{"formula": "wurtzite AlN", "sg": "P63mc", "case": "Ca on Al's site next to Mg on Al's site, charge 0, spin 1, about Cs symmetry", "xc": "DD-PBE0 on HSE06 geometries", "remark": "the ground state is unsure", "net spin on all the Al atoms [electrons]": -0.01, "net spin on all the Ca atoms [electrons]": 0.10, "net spin on all the Mg atoms [electrons]": 0.00, "net spin on all the N atoms [electrons]": 1.91}
{"formula": "alpha-Al2O3", "case": "N_O-Ga_Al associate, q = 0, S = 1/2, approximately C1 symmetry", "xc": "PBEsol on HSE06 geometries", "net spin on all the Al atoms [electrons]": 0.03, "net spin on all the Ga atoms [electrons]": 0.00, "net spin on all the N atoms [electrons]": 0.73, "net spin on all the O atoms [electrons]": 0.23}